model 2 of the SiO2/Si(110) interface, Si atom (bonded to 4 Si at 2.35 to 2.36 Å; 9.5 Å into the Si from the interface) in a stack
functional: HSE06 ΔSCF
remark: atoms' shifts narrowly missed their lab check; one small model of the interface; the frozen core made Si's shifts 12% too large in test molecules
Si 2p XPS peak shift towards higher binding energy from the average position inside the elemental silicon: 0.01 eV